{"formula": "monoclinic Pb2ZnO2Br2", "sg": "C2/m, no. 12", "xc": "r²SCAN+rVV10", "computed SOC-corrected minimum direct gap [eV]": 2.58}